{"formula": "Sr2PaScBi4", "sg": "P2/m", "xc": "r²SCAN+rVV10", "E_f [eV atom⁻¹]": -0.83}
{"formula": "KSrCrO4", "sg": "Pnma", "xc": "r²SCAN+U", "E_f [eV atom⁻¹]": -2.45}